[r2SCAN meta-GGA] Ba2MgSn6 (space group P-3m1): mean Bader charge (Ba) = 1.22 e, mean Bader charge (Mg) = 1.43 e, mean Bader charge (Sn) = -0.65 e
[r2SCAN meta-GGA] intermetallic Ba2Mg3AgSn4 (space group P-4m2): mean Bader charge (Ba) = 1.23 e, mean Bader charge (Mg) = 1.42 e, mean Bader charge (Ag) = -0.48 e, mean Bader charge (Sn) = -1.56 e
[r2SCAN meta-GGA] Na2Ta4O11 (space group R-3c): mean Bader charge (Na) = 0.91 e, mean Bader charge (Ta) = 3.07 e, mean Bader charge (O) = -1.28 e
[r2SCAN+U] MnZnGe2O6 (space group P21/c): mean Bader charge (Zn) = 1.38 e, mean Bader charge (Mn) = 1.58 e, mean Bader charge (Ge) = 2.48 e, mean Bader charge (O) = -1.32 e
[r2SCAN+U] Rb3K2PuO6 (space group C2/m): mean Bader charge (Rb) = 0.83 e, mean Bader charge (K) = 0.83 e, mean Bader charge (Pu) = 2.70 e, mean Bader charge (O) = -1.14 e
[r2SCAN meta-GGA] intermetallic Cu2Au4AlSn (space group R-3m): mean Bader charge (Cu) = 0.34 e, mean Bader charge (Au) = -0.85 e, mean Bader charge (Al) = 2.00 e, mean Bader charge (Sn) = 0.73 e
[r2SCAN meta-GGA] Ca5(O2)(PO4)3 (space group P63/m): mean Bader charge (Ca) = 1.66 e, mean Bader charge (P) = 3.87 e, mean Bader charge (O) = -1.42 e
[r2SCAN meta-GGA] FeHC5O4 (space group C2/m): mean Bader charge (Fe) = 1.61 e, mean Bader charge (H) = 0.11 e, mean Bader charge (C) = 0.68 e, mean Bader charge (O) = -1.27 e
[r2SCAN meta-GGA] Sc3InO2 (space group Pmmn): mean Bader charge (Sc) = 1.63 e, mean Bader charge (In) = -2.00 e, mean Bader charge (O) = -1.45 e
[r2SCAN+U] SnCrLaSrO6 (space group Pc): mean Bader charge (Sr) = 1.62 e, mean Bader charge (La) = 2.16 e, mean Bader charge (Cr) = 1.89 e, mean Bader charge (Sn) = 2.55 e, mean Bader charge (O) = -1.37 e
[r2SCAN+rVV10] UHBr2 (space group P63/mmc): mean Bader charge (U) = 1.90 e, mean Bader charge (H) = -0.60 e, mean Bader charge (Br) = -0.65 e
[r2SCAN meta-GGA] intermetallic MgCu8Zn2 (space group Immm): mean Bader charge (Mg) = 1.55 e, mean Bader charge (Cu) = -0.25 e, mean Bader charge (Zn) = 0.21 e
[r2SCAN meta-GGA] intermetallic CaThRh4 (space group F-43m): mean Bader charge (Ca) = 1.31 e, mean Bader charge (Th) = 1.65 e, mean Bader charge (Rh) = -0.74 e
[r2SCAN meta-GGA] MnRu5Al6 (space group Cmmm): mean Bader charge (Mn) = 0.08 e, mean Bader charge (Ru) = -2.37 e, mean Bader charge (Al) = 1.96 e
[r2SCAN meta-GGA] Ti5CaSr2Ba2O15 (space group Pm): mean Bader charge (Ba) = 1.57 e, mean Bader charge (Sr) = 1.63 e, mean Bader charge (Ca) = 1.64 e, mean Bader charge (Ti) = 2.32 e, mean Bader charge (O) = -1.31 e
[r2SCAN meta-GGA] intermetallic Sc4Co3Au (space group P4/mmm): mean Bader charge (Sc) = 1.47 e, mean Bader charge (Co) = -1.47 e, mean Bader charge (Au) = -1.47 e
[r2SCAN meta-GGA] Sr3Ni4Si4 (space group Immm): mean Bader charge (Sr) = 1.35 e, mean Bader charge (Ni) = -0.59 e, mean Bader charge (Si) = -0.43 e
[r2SCAN+rVV10] RbGeTaS5 (space group P-1): mean Bader charge (Rb) = 0.85 e, mean Bader charge (Ge) = 1.41 e, mean Bader charge (Ta) = 2.21 e, mean Bader charge (S) = -0.90 e
[r2SCAN meta-GGA] intermetallic Ta5Mo (space group P2/m): mean Bader charge (Ta) = 0.10 e, mean Bader charge (Mo) = -0.51 e
[r2SCAN meta-GGA] La8CoRh2Ir (space group P2/m): mean Bader charge (La) = 1.02 e, mean Bader charge (Co) = -1.81 e, mean Bader charge (Rh) = -2.03 e, mean Bader charge (Ir) = -2.28 e
[r2SCAN meta-GGA] epsilon′-Ag17Mg54: mean Bader charge (Mg) = 1.24 e, mean Bader charge (Ag) = -3.94 e
[r2SCAN meta-GGA] MgNi4P2 (space group R-3m): mean Bader charge (Mg) = 1.65 e, mean Bader charge (Ni) = -0.06 e, mean Bader charge (P) = -0.70 e
[r2SCAN meta-GGA] SrAuO2 (strontium gold oxide) (space group Pmma): mean Bader charge (Sr) = 1.60 e, mean Bader charge (Au) = 0.65 e, mean Bader charge (O) = -1.13 e
[r2SCAN meta-GGA] intermetallic CaAg2Au4Sn (space group R-3m): mean Bader charge (Ca) = 1.42 e, mean Bader charge (Ag) = 0.11 e, mean Bader charge (Au) = -0.60 e, mean Bader charge (Sn) = 0.78 e
[r2SCAN meta-GGA] Mg4In4Ga (space group I4/mmm): mean Bader charge (Mg) = 1.07 e, mean Bader charge (In) = -0.90 e, mean Bader charge (Ga) = -0.67 e
[r2SCAN meta-GGA] Ti3SiN2 (space group P63/mmc): mean Bader charge (Ti) = 1.60 e, mean Bader charge (Si) = -1.14 e, mean Bader charge (N) = -1.83 e
[r2SCAN meta-GGA] Pb2HIO6 (space group P1): mean Bader charge (Pb) = 1.47 e, mean Bader charge (H) = 0.61 e, mean Bader charge (I) = 3.54 e, mean Bader charge (O) = -1.18 e
[r2SCAN meta-GGA] ZrMn6Sn4Ge2 (space group P6/mmm): mean Bader charge (Zr) = 1.49 e, mean Bader charge (Mn) = 0.29 e, mean Bader charge (Sn) = -0.33 e, mean Bader charge (Ge) = -0.95 e
[r2SCAN meta-GGA] intermetallic Ba5Au2Zn5 (space group C2/m): mean Bader charge (Ba) = 1.14 e, mean Bader charge (Au) = -1.23 e, mean Bader charge (Zn) = -0.65 e
[r2SCAN meta-GGA] ScCmO4 (space group P4/mmm): mean Bader charge (Sc) = 2.15 e, mean Bader charge (Cm) = 2.39 e, mean Bader charge (O) = -1.14 e
[r2SCAN+U] BaU4O10 (barium uranium oxide) (space group I4/mmm): mean Bader charge (Ba) = 1.57 e, mean Bader charge (U) = 2.76 e, mean Bader charge (O) = -1.26 e
[r2SCAN+rVV10] W2CrSe4S2 (space group Pc): mean Bader charge (Cr) = 1.33 e, mean Bader charge (W) = 1.16 e, mean Bader charge (Se) = -0.57 e, mean Bader charge (S) = -0.70 e